Computed values

formula  symmetry  functional  theoretical density [g cm⁻³]  D(EF) [per eV per atom]
tetragonal AcAu₂  I4₁/amd  PBEsol  13.15  0.51